Calculated properties

HSE06 run on diamond cubic Si in Fd-3m, Au on Si's site next to interstitial Mn, charge +1, spin 3/2, about C3v symmetry, nucleus: Si with 4 Si at 2.34 to 2.42 Å and 1 Mn at 2.51 Å, 2.51 Å from the atom with the most spin, mean of 3 alike (remark: may be spin-contaminated; sensitive to the k-mesh) finished: net spin on the atom (in its Voronoi cell) = 0.042 electrons, net s spin on the atom (in its PAW sphere) = -0.001 electrons, net p spin on the atom (in its PAW sphere) = 0.011 electrons, net d spin on the atom (in its PAW sphere) = 0.003 electrons
PBEsol run on amorphous SiO2 slab bearing 4.1 OH per square nanometer of surface, band of the antisymmetric Si-C stretch of CH3 bonded to Si (mixed with the skeletal bend at Si bonded to two C and two O; rock of CH3 bonded to Si; one mode per cell) at the reacting site after the step O-H* + SiMe3(OMe) → O-SiMe2(OMe)* + CH4, cell area 1.5 nm² (remark: such values missed their lab check in r2SCAN+rVV10; one small patch, and a learned potential made the glass; the product may have lower forms) finished: harmonic wavenumber = 806 cm-1
r²SCAN+rVV10 run on MeOH adsorbed on β-Si3N4(0001) with 6.0 Cl and 6.0 NH per nm², adsorbed as the whole molecule, 0.67 per square nanometre finished: shortest nonbonded distance from adsorbate H to surface Cl = 2.74 Å, largest change in C-H bond length on adsorption = 0.007 Å, largest change in O-H bond length on adsorption = 0.002 Å, largest change in C-O bond length on adsorption = 0.001 Å
TASK run on silicon dangling bond bonded to three N with As substituted for the silicon atom, near the interface of Si3N4 on the polar faces of GaN, 1.0 Å deep in a-Si3N4 on N-face GaN (000-1), interface 2 (remark: one site in one model; one charge is only metastable; includes a wider rearrangement of the stack; the same calculation in HSE06 missed its lab check) finished: transition level above valence band of GaN (0/-2) = 3.14 eV, transition level above valence band of GaN (-1/-2) = 3.17 eV
rev-vdW-DF2 run on interstitial hydrogen beneath the stepped Rh(211) surface, H coverage of 1.4 atoms/nm², most favorable site at most 2.15 Å beneath the surface finished: height of H above the clean surface's top atoms = -1.98 Å, distance from H to the nearest Rh = 1.82 Å, Bader charge of H = -0.07 e
LAK on r²SCAN geometries run on amorphous InZnO_x (In/Zn = 2/1), In atom (bonded to 5 O; 3.16 Å from the defect) at interstitial H (charge -1; as H on metal; nearest metals In at 1.8 Å, In at 1.8 Å, In at 3.2 Å, In at 3.5 Å and In at 3.6 Å) (remark: such values missed their lab check, which had only other elements; a learned potential made the glass; usually not the lowest form at this charge; includes a lasting rearrangement of the glass) finished: quadrupole coupling C_Q of ¹¹⁵In = -211 MHz
HSE06-D3(BJ)//r²SCAN+rVV10 run on δ-ZnCl2(100), ligand transfer Cl* + Sn(acac)2 → acac* + SnCl(acac), which hands acac to a top Zn atom (originally bonded to 4 Cl), 1.82 nm² cell (remark: r2SCAN+rVV10 missed its lab check on barriers; a lower path may exist; includes a rearrangement after desorption; no saddle was found) finished: overall barrier (largest rise from any state to a later one, desorption included) = 1.16 eV
HSE06 (partly with r²SCAN force constants) + T-matrix run on diamond (C), Se_{C}, q = +1, 1 unpaired spin (remark: not checked against measurements; leaves out scattering by the defect's spin or reorientation; from a small supercell, whose images affect the defect strongly) finished: lowest resonant phonon-scattering frequency (sharp or broad, from the scattering phase shifts) = 6.3 THz
LAK on r²SCAN geometries run on titanium-doped Zn2SnO4 (P4122) with Ti substituting on 3.12% of Zn sites (7.7×10²⁰ cm⁻³), periodic supercell, dopant charge state q = 0, site next to 6 O, undoped r2SCAN cell parameters, SOC not included (remark: not checked against measurements) finished: mean energy of the second-lowest minority-spin Ti d level in the conduction band (above the valence band edge) = 5.46 eV, bottom of the second-lowest minority-spin Ti d level in the conduction band (above the valence band edge) = 5.32 eV, top of the second-lowest minority-spin Ti d level in the conduction band (above the valence band edge) = 5.74 eV, filling of the second-lowest minority-spin Ti d level in the conduction band = 0.0 %, share on Ti of the second-lowest minority-spin Ti d level in the conduction band = 45 %
r²SCAN ΔSCF on HSE06 geometries run on heterostructure of SiO2 on 4H-SiC with (11-20) substrate orientation, O atom (bonded to 3 Si at 1.67 to 1.79 Å; bonded to the added Si; 1.3 Å into the amorphous SiO2 from the interface) at Si on C's site (charge +2; 0.3 Å into the 4H-SiC from the interface) in a stack (remark: atoms' shifts narrowly missed their lab check; one small model of the interface; includes a wider rearrangement of the stack; atoms move off their sites) finished: core-level O 1s binding-energy shift (relative to the same atom without the defect) = 2.34 eV
r²SCAN run on amorphous GaZnO_x (Ga/Zn = 1/1), Zn atom (bonded to 4 O; 3.72 Å from the defect) at an O vacancy holding one H (charge +1; as H on metal; the missing O was bonded to 1 Ga and 3 Zn; nearest metals Ga at 1.9 Å, Zn at 2.1 Å, Zn at 2.7 Å, Ga at 2.8 Å and Zn at 3.1 Å) (remark: not checked against measurements; a learned potential made the glass; without the cell's charged background, about 0.2 eV higher per unit of positive charge; with the core hole its sign may differ) finished: initial-state Zn 1s binding-energy shift (relative to its element's mean in the defect-free film) = -0.29 eV, initial-state Zn 1s binding-energy shift (relative to the same atom without the defect) = 0.06 eV
r²SCAN on r²SCAN+rVV10 geometries run on clean Ru(0001) surface, N atom (bonded to H and 2 C, and to Ru of the surface) of intact adsorbed HNEtMe, at a coverage of 0.99/nm² finished: Bader charge of N (ground state) = -1.14 e, Bader charge of N (with the core hole, counting its charge) = -1.21 e, adsorbate's gain of Bader electrons with the core hole (which overstates the charge transfer) = 0.47